{"compound": "monoclinic Rb3TlO3", "space_group": "C2/m", "method": "DFT-r2SCAN", "calculated E_g [eV]": 1.85}